We ran DFT-PBEsol on CaMnF₆ (R-3, rhombohedral) (under biaxial strain of +0.5% in the (0001) plane) and found that its lowest optical phonon frequency at Γ (imaginary shown as negative) is 74.26 cm^-1.
When InGa3NSb3 (Cm) is calculated with MACE-MPA-0 (machine-learned potential), the lowest optical phonon frequency at Γ (imaginary shown as negative) is -129.3 cm^-1.